{"compound": "Ba1 H1 Mg1 P1", "space_group": "P4/nmm", "method": "SevenNet-0 (machine-learned potential)", "lowest ω_opt(Γ) (< 0 if imaginary) [1/cm]": 52.36}